First-principles data

1. LiMn3Br8 in R-3m: r2SCAN+U+rVV10 E_f -1.2 eV per atom
2. YPd₆O₈ (yttrium palladium oxide) in Fm3̄m, #225: DFT-HSE06 calculated VBM–CBM gap 0.0 eV